Simulation summary

Q: What does rev-vdW-DF2 give for the band of the Si-H stretch of SiH2 bonded to two Si (2 modes per cell) at the reacting site after the step Si2H6(g) → Si2H5* + H* (at two bonded surface atoms (bare Si and bare Si)) on Si(110) with adsorbed H covering the rest of the surface (in-plane cell area of 1.3 nm²) (remark: not checked against measurements; the product may have lower forms)?
A: The infrared intensity (per cell, field normal to the surface) is 7.7 km/mol.